First-principles data

Ta1 W2 (space group Fd3̄m)
functional: r²SCAN+rVV10
N(E) within ~0.2 eV of EF: 0.766 states/eV per atom